DFT results

The (100) surface of GeSc2S4 (space group I-4m2) (5.2 Å film) was studied in LDA, where its surface formation energy equals 0.43 J/m². the (001) MnP-type NiSi surface (space group Pnma, No. 62) (8.4 Å film) was studied in PBE, where its surface formation energy equals 1.89 J/m². Within PET-OMAD-S (machine-learned potential), the (010) Si$_2$CGe surface (space group Cm, No. 8) (5.2 Å film) is found to have a surface formation energy of 1.31 J/m². the (11$\bar{2}$0) CuPt-ordered GaAs$_{0.5}$Sb$_{0.5}$ surface (6.3 Å film) was studied in MACE-MPA-0 (machine-learned potential), where its surface formation energy equals 0.45 J/m². the (100) HfMoSi surface (space group Pnma, No. 62) (13.8 Å film) was studied in PET-OMAD-S (machine-learned potential), where its surface formation energy equals 3.01 J/m². Within PBE, the (110) NbZrCN surface (space group P4/mmm, No. 123) (4.5 Å film) (remark: doubtful: it includes the strain energy of another functional's geometry) is found to have a surface formation energy of 1.40 J/m². Within PBEsol, the (100) ordered CoGe$_{0.4}$Si$_{0.6}$ surface (space group C2/m, No. 12) (17.9 Å film) is found to have a surface formation energy of 0.79 J/m². the (100) HfIrSi$_2$ surface (space group Pmn2$_1$, No. 31) (8.1 Å film) was studied in PET-OMat-S (machine-learned potential), where its surface formation energy equals 1.41 J/m².